{"compound": "α-cristobalite SiO2(101) surface with 4.9 single silanol groups per nm²", "system": "loss peak (mostly the bend of CH bonded to two C and Hf) in the infrared difference spectrum (after less before, reacting groups only, field normal to the surface, 20 cm-1 line width) of the step O-Hf(C5H5)(NMe2)(OH)* + H2O → O-Hf(C5H5)(OH)2* + HNMe2 (earlier: HfCp(NMe2)3 binds at O-H and loses NMe2 as HNMe2, then H2O replaces the grafted group's NMe2 with OH, releasing HNMe2), cell covering 1.6 square nanometres", "method": "r²SCAN+rVV10", "remark": "not checked against measurements; the product may have lower forms", "equivalent single-line IR intensity of the bleach (peak-height basis, per cell) [km/mol]": 4.2}